Neutral antisite platinum on the tin sublattice in half-Heusler MgPtSn (24-atom cell, from the pure elements) was studied in r²SCAN (remark: doubtful), where its defect formation enthalpy ΔHf equals 1.23 eV.

Within r²SCAN, neutral antisite iridium on the nickel sublattice (5-fold site) in La2Ni3IrGe4 [P4mm, No. 99] (30-atom cell, from the pure elements) is found to have a defect formation enthalpy ΔHf of -0.33 eV.

Ir4CuAlGa2 [Amm2, No. 38] was studied in HSE, where its calculated VBM–CBM gap equals 0.00 eV.

A neutral vacant silicon site (next to 4 Ni and 6 Si) in TiNiSi4 [C2/m, No. 12] (36-atom cell, from the pure elements) was studied in HSE (remark: doubtful: it includes the strain energy of another functional's geometry), where its defect formation enthalpy ΔHf equals 0.92 eV.

Within r²SCAN, the (110) surface of NbPd2 [I4/mmm] (11.8 Å film) is found to have an average distance from each atom to its closest neighbor of 2.690 angstrom, a vertical distance between the film's topmost and bottommost nuclei of 9.396 angstrom and a minimum atomic pair distance r_min of 2.658 angstrom.

Within HSE, the (100) surface of BaIn4Bi2 [P42/mnm] (9.1 Å film) is found to have a workfunction of 3.87 eV.

Within r²SCAN, the (11-20) facet of GeSi8C [R3m, No. 160] (5.6 Å film) is found to have a N(E) within ~0.2 eV of EF of 0.239 states/eV per atom.

Within GGA-PBEsol, V substituting for Hf (next to 6 S) in a sheet of Hf2SnS5Se (1 in 6) is found to have a workfunction of 5.88 eV.